{"compound": "Ru2RhAl3", "space_group": "Cmmm", "method": "hybrid DFT (HSE06)", "remark": "without LO-TO splitting", "highest phonon wavenumber at q = 0 (without LO–TO splitting) [cm-1]": 349}
{"compound": "Ba3Sb2O8", "space_group": "R-3m", "method": "DFT (r2SCAN)", "remark": "without LO-TO splitting", "highest phonon wavenumber at q = 0 (without LO–TO splitting) [cm-1]": 773}
{"compound": "TiRuRhGe", "space_group": "F-43m", "system": "on the lattice of MnRuRhGe", "method": "DFT-PBEsol", "remark": "without LO-TO splitting", "highest phonon wavenumber at q = 0 (without LO–TO splitting) [cm-1]": 256}
{"compound": "B3N2P", "space_group": "Imm2", "system": "-0.5% biaxial strain in the (100) plane", "method": "DFT (r2SCAN)", "remark": "without LO-TO splitting", "highest phonon wavenumber at q = 0 (without LO–TO splitting) [cm-1]": 1026}